First-principles data

## MnGaSi (I4/mmm), +2% biaxial strain in the (001) plane
SG4 results
N(E) within ~0.2 eV of E<sub>F</sub>: 0.602 states/eV per atom
E<sub>strain</sub>: 9.125 meV per atom
average of the two in-plane principal stresses (tension taken as positive): 5.631 GPa

## VFeSb (P63/mmc), +3% uniaxial strain along [1-100], other dimensions held
MS-PBEl results
N(E) within ~0.2 eV of E<sub>F</sub>: 0.702 states/eV per atom

## MgTiIrAl (F-43m)
r2SCAN results
lattice constant a: 6.215 Å
mass density: 8.061 g cm⁻³
mean NN distance: 2.691 Å
avg. distance from Ti to its 8 NNs: 2.691 Å

## MgZn<sub>2</sub>O<sub>3</sub> (I-4m2), -1.5% biaxial strain in the (110) plane
r2SCAN results
E<sub>strain</sub>: 1.916 meV per atom
average of the two in-plane principal stresses (tension taken as positive): -1.707 GPa

## Rb<sub>2</sub>SiGeH<sub>6</sub> (Pm)
HSE06 results
theoretical energy gap: 3.04 eV

## MgHgS2 (R-3m)
PBEsol results
remark: doubtful
conduction-band effective mass: 0.27 m₀

## ScNbMoGa (P4mm), +1% biaxial strain in the (110) plane
PET-OMat-S (machine-learned potential) results
minimum optical phonon frequency ω<sub>min</sub> at the Γ point (imaginary modes negative): 114.8 cm⁻¹

## BiCuO<sub>2</sub> (P6<sub>3</sub>/mmc), on the lattice of YCuO2
PBEsol results
minimum optical phonon frequency ω<sub>min</sub> at the Γ point (imaginary modes negative): -31.91 cm⁻¹